Computed values

According to LAK on r2SCAN geometries, an O atom (bonded to 1 Ga and 2 Zn at 1.86 to 1.95 Å) in a-InGaZnO4 (low density, 5.24 g/cc) (defect-free quenched configuration #2) (remark: such values missed their lab check; a learned potential made the glass) has a quadrupole coupling C_Q of ¹⁷O of -3.12 MHz.